[r²SCAN ΔSCF] amorphous In2O3, In atom (neighbours O at 2.14, 2.17, 2.18, 2.25 and 2.28 Å; H at 1.85 Å; nearest metal In at 3.21 Å; 1.85 Å from the defect) at interstitial H (charge -1; as H on metal; nearest metals In at 1.9 Å, In at 2.8 Å, In at 2.8 Å, In at 3.1 Å and In at 3.5 Å) (remark: not checked against measurements; a learned potential made the glass; usually not the lowest form at this charge; without the cell's charged background, about 0.2 eV higher per unit of positive charge): core-level In 3d binding-energy shift (relative to its element's mean in the defect-free film) = -0.34 eV
[LAK ΔSCF on r²SCAN geometries] amorphous InGaZnO_x (In/Ga/Zn molar ratio 10/1/1), In atom (neighbours O at 2.08, 2.09 and 2.16 Å; H at 1.73 Å; nearest metal In at 3.35 Å; 1.73 Å from the defect) at an O vacancy holding one H (charge +1; as H on metal; the missing O was bonded to 4 In; nearest metals In at 2.0 Å, In at 2.5 Å, In at 2.6 Å, In at 3.4 Å and In at 4.2 Å) (remark: not checked against measurements; a learned potential made the glass; without the cell's charged background, about 0.2 eV higher per unit of positive charge): core-level In 3d binding-energy shift (relative to its element's mean in the defect-free film) = 0.40 eV